{"compound": "Br-substituted H:Si(100)-(2×1) (3.4 Br/nm² replacing H, originally one H per dimer atom)", "system": "recoil ejection of SiBr from the surface, center-of-mass impulse on SiBr along the outward normal, with its Si atom 2.07 Å below the highest atom and 3 Si-Si bonds to the substrate, cell area 1.18 nm², T = 0 K", "method": "r2SCAN molecular dynamics", "remark": "not checked against measurements", "estimated kinetic energy of outward center-of-mass motion of escaped SiBr for a recoil of 20.1 eV [eV]": 9.78}